According to DFT (r2SCAN), a Ga atom (bonded to 4 O; 3.87 Å from the defect) at interstitial H (charge +1; as a hydroxyl; nearest metals Ga at 2.5 Å, In at 2.6 Å, In at 2.8 Å, Zn at 2.8 Å and Ga at 2.8 Å) in InGaZnO4 with an amorphous structure (remark: such values missed their lab check; a learned potential made the glass) has a C_Q(⁷¹Ga) of -13.4 MHz and an EFG tensor asymmetry of 0.61.